normal spinel Mg$_{2}$SnO$_{4}$ by DD-r2SCANH with spin-orbit coupling → DD-r2SCANH minimum direct gap minus fundamental gap 0.00 eV
ordered ZrSe$_{1.5}$S$_{1.5}$ (No. 6) by r2SCAN+rVV10 → theoretical density 4.67 g/cc, E$_{hull}$ (compound itself excluded from the hull) 48 meV per atom, cohesive energy 4.97 eV per atom